hexagonal MoS2Te2Zr (P-6m2) by LDA -> density of electronic states g(E) within roughly 0.2 eV on either side of the Fermi level 0.503 states/eV per atom
tetragonal MnPd (P4/mmm), (001) in-plane biaxial strain of +1% by PBEsol (remark: not the ground state) -> magnetization M 2.19 μB per atom